Calculated properties

TaNb3Se2 (No. 99) (biaxially strained by -3% in the (001) plane) was studied in r²SCAN+D3(BJ), where its min. optical phonon freq. at Γ (imag. as negative) equals 55.40 cm-1.
Within EAM (force field), Mo4Ni3 (No. 191) is found to have a min. optical phonon freq. at Γ (imag. as negative) of 106.1 cm-1.
SnGeSi4 (No. 156) (under uniaxial strain of +0.8% in the [0001] direction) was studied in r2SCAN, where its min. optical phonon freq. at Γ (imag. as negative) equals 42.61 cm-1.
Within LDA, Sn2SiC (No. 156) (uniaxial strain ∥ [0001]: +2%, transverse dimensions constant) is found to have a min. optical phonon freq. at Γ (imag. as negative) of 65.28 cm-1.